DFT results

MgLa3Y2 (P4/mmm) by GGA-PBEsol (remark: without LO-TO splitting) => highest optical phonon frequency at Γ 198 1/cm
Nb3B4 (Immm) by HSE06 hybrid DFT (remark: without LO-TO splitting) => highest optical phonon frequency at Γ 775 1/cm
monoclinic SrH2PbO2BrCl (No. 8) by r2SCAN meta-GGA (remark: without LO-TO splitting) => highest optical phonon frequency at Γ 3764 1/cm
rhombohedral Mg2SSe (No. 166) by GGA-PBEsol (remark: without LO-TO splitting) => highest optical phonon frequency at Γ 345 1/cm
tetragonal Sc3Ni2Zn (No. 123), +2.4% biaxial strain parallel to (100), zero out-of-plane strain by r2SCAN meta-GGA (remark: without LO-TO splitting) => highest optical phonon frequency at Γ 253 1/cm
rhombohedral Na2ScO6Cl (No. 148) by rVV10 (remark: without LO-TO splitting) => highest optical phonon frequency at Γ 667 1/cm
orthorhombic BaLaAgS3 (No. 63) by SevenNet-l3i5 (machine-learned potential) (remark: without LO-TO splitting) => highest optical phonon frequency at Γ 259 1/cm
orthorhombic CsRbS2 (No. 26) by r2SCAN meta-GGA (remark: without LO-TO splitting) => highest optical phonon frequency at Γ 456 1/cm
tetragonal Ag2CdZrS4 (No. 121), (100) biaxial strain, ε = -0.5% by PET-MAD-S 1.6 (machine-learned potential) (remark: without LO-TO splitting) => highest optical phonon frequency at Γ 364 1/cm
tetragonal Hg3ZnS4 (No. 121) by DFT-LDA (remark: without LO-TO splitting) => highest optical phonon frequency at Γ 313 1/cm
orthorhombic Mo2RhNi (No. 47) by GGA-PBEsol (remark: without LO-TO splitting) => highest optical phonon frequency at Γ 246 1/cm
tetragonal InSn (No. 123), [100] axis strained by +2%, remaining dimensions unchanged by GGA-PBEsol (remark: without LO-TO splitting) => highest optical phonon frequency at Γ 92 1/cm
LaYAgAl (P4mm) by GGA-PBEsol (remark: without LO-TO splitting) => highest optical phonon frequency at Γ 229 1/cm
monoclinic AlGaTe3 (No. 9), +2% biaxial strain parallel to (100), zero out-of-plane strain by HSE06 hybrid DFT (remark: without LO-TO splitting) => highest optical phonon frequency at Γ 337 1/cm
SnPb2O4 (P1), +4.5% biaxial strain in the (001) plane by r2SCAN+rVV10 (remark: without LO-TO splitting) => highest optical phonon frequency at Γ 631 1/cm
orthorhombic Zr5In3 (No. 65) by r2SCAN meta-GGA (remark: without LO-TO splitting) => highest optical phonon frequency at Γ 197 1/cm
hexagonal AlCuZn2 (No. 194) by PET-MAD-S 1.6 (machine-learned potential) (remark: without LO-TO splitting) => highest optical phonon frequency at Γ 306 1/cm
LiRbTe (F-43m) by PET-OMAD-S (machine-learned potential) (remark: without LO-TO splitting) => highest optical phonon frequency at Γ 123 1/cm
trigonal Ag2Ga2STe3 (No. 156) by rVV10 (remark: without LO-TO splitting) => highest optical phonon frequency at Γ 260 1/cm
Ba2Sc2O5 (P4/mmm), at 3 GPa by r2SCAN meta-GGA (remark: without LO-TO splitting) => highest optical phonon frequency at Γ 761 1/cm
orthorhombic Al2PSb (No. 26), [001] axis strained by +2.4%, remaining dimensions unchanged by GGA-PBEsol (remark: without LO-TO splitting) => highest optical phonon frequency at Γ 400 1/cm
MgCdZn5O7 (R3m) by r2SCAN meta-GGA (remark: without LO-TO splitting) => highest optical phonon frequency at Γ 649 1/cm
tetragonal BaInGaTe4 (No. 111) by GGA-PBEsol (remark: without LO-TO splitting) => highest optical phonon frequency at Γ 211 1/cm
rhombohedral InAl4P3As2 (No. 160), at a pressure of 1.5 GPa by GGA-PBEsol (remark: without LO-TO splitting) => highest optical phonon frequency at Γ 463 1/cm
monoclinic Ca3Al2As4 (No. 15), +2.4% biaxial strain parallel to (010), zero out-of-plane strain by PET-MAD-S 1.6 (machine-learned potential) (remark: without LO-TO splitting) => highest optical phonon frequency at Γ 352 1/cm
monoclinic MgSnO3 (No. 11) by DFT-LDA (remark: without LO-TO splitting) => highest optical phonon frequency at Γ 717 1/cm
kotulskite (PdTe) (No. 194), +2.4% biaxial strain parallel to (10-10), zero out-of-plane strain by GGA-PBEsol (remark: without LO-TO splitting) => highest optical phonon frequency at Γ 159 1/cm
Ti2N (P-3m1) by HSE12s (remark: without LO-TO splitting) => highest optical phonon frequency at Γ 592 1/cm
HfSiCSn (P3m1) by r2SCAN meta-GGA (remark: without LO-TO splitting) => highest optical phonon frequency at Γ 868 1/cm
cubic BaSrAgBi (No. 216), at a pressure of 4 GPa by PET-OMat-S (machine-learned potential) (remark: without LO-TO splitting) => highest optical phonon frequency at Γ 107 1/cm
orthorhombic CoCuAg8 (No. 65) by r2SCAN meta-GGA (remark: not the ground state; without LO-TO splitting) => highest optical phonon frequency at Γ 201 1/cm
tetragonal ScInBiO2 (No. 107), (001) biaxial strain, ε = -1.2% by MACE-MPA-0 (machine-learned potential) (remark: without LO-TO splitting) => highest optical phonon frequency at Γ 552 1/cm